DFT results

According to r²SCAN, InAlN2 (P3m1) (-1.6% uniaxial strain along [1-100]) has a ⟨ε⊥⟩ of 0.423 %.
At the GGA-PBEsol level, BaAuGe2 (R-3m) shows an elastic tensor component C13 of 40.97 GPa, an elastic tensor component C33 of 76.38 GPa, an elastic tensor component C44 of 38.65 GPa, an intraband plasma frequency ωp (isotropic average) of 4.228 eV, an ab-plane unscreened plasma frequency of 4.431 eV and an intraband plasma frequency ωp (E ∥ c) of 3.789 eV.